First-principles data

Compound, Space group, Case, Method, Calculated smallest direct gap [eV], expt.
GaN, -, -, B3PW91, 3.154, band gap 3.4 eV (2H)
Mg2PBr, R3m, on the lattice of Mg2AsBr, PBE0, 1.820, -
tetragonal TiWO5, "I4mm, #107", on the lattice of HfWO5, HSE03, 1.548, -
wurtzite AlP, -, at 1 GPa, PBE, 2.451, AlP (phase not stated) at ambient pressure: smallest direct gap 3.62 eV (77 K)